LAK on r2SCAN geometries gives an O atom (neighbours Ga at 1.84 Å (which has 4 O), In at 2.17 Å (6 O), In at 2.19 Å (3 O); 2.91 Å from the defect) at an O vacancy holding one H (charge 0; as H on metal; the missing O was bonded to 2 In and 1 Zn; nearest metals In at 2.1 Å, Zn at 2.2 Å, In at 2.4 Å, Ga at 3.1 Å and Ga at 3.8 Å) in InGaZnO4 (amorphous, low density, 4.75 g/cm³) (remark: not checked against measurements; a learned potential made the glass; it may ionize in a larger cell; this form is never the stable one in HSE06) a ¹⁷O a_iso of -120 MHz, an oxygen-17 principal hyperfine parameter A of smallest magnitude of -112 MHz, an intermediate-magnitude ¹⁷O A-tensor principal component of -113 MHz and a ¹⁷O hyperfine coupling A_zz (largest-magnitude principal value) of -135 MHz.
LAK on r2SCAN geometries gives an O atom (neighbours Zn at 1.94 Å (which has 4 O), Zn at 1.95 Å (3 O), Zn at 2.00 Å (4 O), Zn at 2.09 Å (5 O); 3.69 Å from the defect) at an O vacancy holding one H (charge 0; as H on metal; the missing O was bonded to 5 Zn; nearest metals Zn at 2.0 Å, Zn at 2.2 Å, Zn at 2.2 Å, Zn at 2.4 Å and Zn at 2.5 Å) in gallium zinc oxide (amorphous, 1 Ga per 5 Zn) (remark: not checked against measurements; a learned potential made the glass; it may ionize in a larger cell; this form is never the stable one in HSE06) a ¹⁷O a_iso of -69.1 MHz, an oxygen-17 principal hyperfine parameter A of smallest magnitude of -59.8 MHz, an intermediate-magnitude ¹⁷O A-tensor principal component of -59.9 MHz and a ¹⁷O hyperfine coupling A_zz (largest-magnitude principal value) of -87.8 MHz.